DFT results

We ran r²SCAN on triclinic Ag4Cu5O10 (P-1) and found that its volume per atom is 12.2 Å³/atom.
When Na4ZnNiO3 (P4/mmm) is calculated with r²SCAN, the volume per atom is 15.0 Å³/atom.
We ran r²SCAN on tetragonal Nb3MnC (P4/nmm) and found that its volume per atom is 14.6 Å³/atom.
We ran r²SCAN on tetragonal BiTi11N11 (P4/nmm) and found that its volume per atom is 10.8 Å³/atom.
We ran r2SCAN+U on orthorhombic LaCoInO5 (Pnma) and found that its volume per atom is 13.5 Å³/atom.
We ran r2SCAN+rVV10 on hexagonal In4As2S3 (P6_3/mmc) and found that its volume per atom is 25.7 Å³/atom.
We ran r²SCAN on tetragonal Nb3TcO10 (I4/mmm) and found that its volume per atom is 13.8 Å³/atom.
We ran HSE06 on LiMnGaF6 (P321) and found that its volume per atom is 11.5 Å³/atom.